First-principles data

TaScO4 (I4_1md); HSE06; calculated minimum direct band gap 5.12 eV
Al2ZnSiN4 (I-42m); HSE06; calculated minimum direct band gap 4.76 eV
CdInF5 (C2/c); HSE06; calculated minimum direct band gap 5.40 eV; calculated SOC-corrected band gap 5.39 eV
hexagonal GaYO3 (P6_3cm); HSE06; calculated minimum direct band gap 4.76 eV